DFT results

GaZnAu (F-43m) by DFT (r2SCAN) → unscreened plasma energy of free electrons 8.74 eV, plasmonic quality −ε1/ε2 at 633 nm 2.3, sunlight absorbed by an opaque piece 19 %, daylight through a 10 nm film 38 %, mean interband ε2 from 800 to 2500 nm 26
GaPtRhLi (F-43m) by DFT (r2SCAN) → unscreened plasma energy of free electrons 6.45 eV, lowest plasmon 19.68 eV, plasmonic quality −ε1/ε2 at 633 nm 0.20, sunlight absorbed by an opaque piece 38 %, daylight through a 10 nm film 25 %, mean interband ε2 from 800 to 2500 nm 18
Zn2Rh3Ge (P-3m1) by DFT (r2SCAN) → unscreened plasma energy of free electrons 4.50 eV, least unscreened plasma energy over polarisations 3.27 eV, lowest plasmon 19.28 eV, sunlight absorbed by an opaque piece 46 %, daylight through a 10 nm film 24 %, width of hyperbolic range 0.00 eV
GaPdBa2 (R3m) by r2SCAN+rVV10 → unscreened plasma energy of free electrons 2.74 eV, least unscreened plasma energy over polarisations 1.96 eV, lowest plasmon 5.55 eV, plasmonic quality −ε1/ε2 at 633 nm 0.87, sunlight absorbed by an opaque piece 43 %, daylight through a 10 nm film 54 %
V2TaTi2B6 (Cmmm) by DFT (r2SCAN) → unscreened plasma energy of free electrons 3.37 eV, least unscreened plasma energy over polarisations 2.91 eV, lowest plasmon 22.73 eV, sunlight absorbed by an opaque piece 44 %, daylight through a 10 nm film 22 %, width of hyperbolic range 0.00 eV
Zn9Rh2La3 (Immm) by DFT (r2SCAN) → unscreened plasma energy of free electrons 3.43 eV, least unscreened plasma energy over polarisations 2.67 eV, lowest plasmon 12.84 eV, plasmonic quality −ε1/ε2 at 633 nm 0.57, sunlight absorbed by an opaque piece 34 %, daylight through a 10 nm film 29 %
AuCoMn2 (P4/mmm) by DFT (r2SCAN) → unscreened plasma energy of free electrons 4.00 eV, least unscreened plasma energy over polarisations 1.90 eV, lowest plasmon 12.51 eV, sunlight absorbed by an opaque piece 42 %, daylight through a 10 nm film 23 %, width of hyperbolic range 0.15 eV
Sn4PdCo (R-3m) by DFT (r2SCAN) → unscreened plasma energy of free electrons 5.02 eV, least unscreened plasma energy over polarisations 4.86 eV, lowest plasmon 14.45 eV, plasmonic quality −ε1/ε2 at 633 nm 0.23, sunlight absorbed by an opaque piece 41 %, daylight through a 10 nm film 24 %
Sc8As3PS4 (R-3m) by DFT (r2SCAN) → unscreened plasma energy of free electrons 4.63 eV, least unscreened plasma energy over polarisations 4.58 eV, lowest plasmon 18.52 eV, sunlight absorbed by an opaque piece 55 %, daylight through a 10 nm film 54 %, width of hyperbolic range 0.00 eV
Al3Pd2Ba (Cmcm) by DFT (r2SCAN) → unscreened plasma energy of free electrons 3.31 eV, least unscreened plasma energy over polarisations 2.88 eV, lowest plasmon 11.43 eV, plasmonic quality −ε1/ε2 at 633 nm 0.28, sunlight absorbed by an opaque piece 43 %, daylight through a 10 nm film 33 %
IrAgGa4 (Cmmm) by DFT (r2SCAN) → unscreened plasma energy of free electrons 5.27 eV, least unscreened plasma energy over polarisations 4.90 eV, lowest plasmon 15.22 eV, plasmonic quality −ε1/ε2 at 633 nm 0.17, sunlight absorbed by an opaque piece 43 %, daylight through a 10 nm film 27 %
AgPd4Fe (Pmmm) by DFT (r2SCAN) → unscreened plasma energy of free electrons 5.42 eV, least unscreened plasma energy over polarisations 4.87 eV, plasmonic quality −ε1/ε2 at 633 nm 0.58, sunlight absorbed by an opaque piece 32 %, daylight through a 10 nm film 21 %, width of hyperbolic range 0.00 eV